According to DFT (r2SCAN), PtRh in Pmmn, orthorhombic has a resistivity–mean free path product along the worst axis of 4.50 ×10⁻¹⁶ Ω m² and a transport spin polarization P_t of 1 %.
At the r2SCAN+rVV10 level, U3Na2Po6 in C2/m, monoclinic shows a computed E_gap of 0.00 eV.
According to DFT (r2SCAN), C16H16ClNO2 in P-1 has a band gap E_g neglecting spin-orbit coupling (r2SCAN) of 2.82 eV.
According to r2SCAN+rVV10, C14H28Cu2O20 in P-1, triclinic has a Curie-Weiss temperature θ_CW of -2.2 K.
According to r2SCAN+rVV10, N3S3F3 in R-3 has a DOS effective mass m_d* of the conduction band of 9.1 m0, an effective density of states at the conduction band edge at room temperature of 6.9e+20 per cm³, an energy distance from the lowest conduction band to the next of 0.00 eV, a m_h of 6.9 m0, a hole DOS mass m_dh of 12 m0 and an effective valence band density of states (300 K) of 1.1e+21 per cm³.
At the DFT (r2SCAN) level, Sr2Pt4Al5 in Fmmm shows an ε_2 at 3 eV excluding the intraband (Drude) term of 11 and an ε_2 at 5 eV excluding the intraband (Drude) term of 4.4.
According to DFT (r2SCAN), PtSiSb in Pbca, orthorhombic has a B/G of 1.58, a longitudinal elastic wave velocity (v_l) of 5.05 km/s, a S-wave velocity V_S of 2.96 km/s, an average sound speed v_avg of 3.28 km/s, a T_D of 363 K and a κ_min of 0.84 W/m·K.
At the r2SCAN+SOC level, La5KS8 in I-4, tetragonal shows an energy separation between the VBM and the split-off band of 0.15 eV, a VB spin splitting of 0.00 meV and a spin-orbit-induced spin splitting in the conduction band of 0.00 meV.